Computed values

1. 2H-MoSe2, Ni interstitial: DD-RSH-CAM dNN(Ni–Se) at q = +2 2.52 Å, dNN(Ni–Se) at q = +1 2.30 Å, dNN(Ni–Se) at q = 0 2.31 Å
2. As2Se3 [No. 12], Ni interstitial: r²SCAN+rVV10 dNN(Ni–Se) at q = +2 2.55 Å, dNN(Ni–As) at q = +1 2.30 Å, dNN(Ni–As) at q = 0 2.23 Å